Simulation summary

* tetragonal Ti2Rh(001) surface in I4/mmm, No. 139, d_slab = 4.8 Å: r2SCAN surface formation energy 2.74 J/m^2